Formula	Space group	System	Method	Remark	Result
tetragonal As1 B2 P1	P$\bar{4}$m2, tetragonal	(100) biaxial strain, ε = +1.5%	PET-OMat-S (machine-learned potential)	-	energy relative to the unstrained cell 6.367 meV/atom; mean in-plane stress, positive in tension 5.164 GPa
AlN	F-43m	+1% biaxial strain in the (001) plane	TM	-	energy relative to the unstrained cell 1.688 meV/atom; mean in-plane stress, positive in tension 2.643 GPa
cubic magnesium orthosilicate	Fd$\bar{3}$m, cubic	(110) biaxial strain, ε = +3%	SevenNet-l3i5 (machine-learned potential)	-	energy relative to the unstrained cell 18.57 meV/atom; mean in-plane stress, positive in tension 9.934 GPa
CuAu-ordered copper indium sulfide	-	(110) biaxial strain, ε = +1.5%	revTPSS	-	energy relative to the unstrained cell 1.387 meV/atom; mean in-plane stress, positive in tension 0.833 GPa
ceria (CeO2)	Fm-3m	-3% biaxial strain in the (110) plane	r2SCAN	-	energy relative to the unstrained cell 23.28 meV/atom; mean in-plane stress, positive in tension -9.539 GPa
alpha-germanium telluride	R3m, rhombohedral	uniaxial strain ∥ [1$\bar{1}$00]: -0.5%	r2SCAN	-	energy relative to the unstrained cell 0.148 meV/atom; uniaxial stress, positive in tension -0.335 GPa
cubic Ir1 Si1 Ta1	F$\bar{4}$3m, cubic	(001) biaxial strain, ε = -0.75%	TPSS	-	energy relative to the unstrained cell 1.566 meV/atom; mean in-plane stress, positive in tension -2.014 GPa
Ga4PSb3	Cm	-0.8% biaxial strain in the (001) plane	CHGNet 0.3.0 (machine-learned potential)	-	energy relative to the unstrained cell 0.417 meV/atom; mean in-plane stress, positive in tension -0.314 GPa
tetragonal Al1 As4 N1 Sb4	I$\bar{4}$, tetragonal	uniaxial strain ∥ [110]: -1%	PET-OMAD-S (machine-learned potential)	doubtful: the cells may differ in a second way, such as a distortion that only some of them made, so their differences needn't come from the stated change	energy relative to the unstrained cell 0.103 meV/atom; uniaxial stress, positive in tension -0.256 GPa
tetragonal Ag1 Be1 Na1 Se4 Si1	I$\bar{4}$, tetragonal	uniaxial strain ∥ [110]: -2.4%	PBEsol	-	energy relative to the unstrained cell 1.050 meV/atom; uniaxial stress, positive in tension -0.644 GPa
cubic In4 Mg1 O8 Zn1	F$\bar{4}$3m, cubic	uniaxial strain ∥ [111]: -2.25%	PET-OMAD-S (machine-learned potential)	-	energy relative to the unstrained cell 3.653 meV/atom; uniaxial stress, positive in tension -4.056 GPa
Ca4OS3	Pmn21	+2.4% shear strain between [100] and [010]	BEEF-vdW	-	energy relative to the unstrained cell 0.195 meV/atom; shear stress 0.099 GPa
Ca2AuBi	Fm-3m	-1.5% biaxial strain in the (001) plane	r²SCANh	-	energy relative to the unstrained cell 4.421 meV/atom; mean in-plane stress, positive in tension -1.768 GPa
cubic potassium tantalate	-	uniaxial strain ∥ [111]: +1%	PBEsol	-	energy relative to the unstrained cell 1.005 meV/atom; uniaxial stress, positive in tension 2.548 GPa
CdCN2	R-3m	+4.5% shear strain between [0001] and [11-20]	r2SCAN	-	energy relative to the unstrained cell 0.936 meV/atom; shear stress 0.485 GPa
orthorhombic Cd4 S1 Se4 Zn1	Imm2, orthorhombic	under +3% shear between [100] and [010]	Stillinger-Weber (force field)	-	energy relative to the unstrained cell 1.984 meV/atom; shear stress 0.813 GPa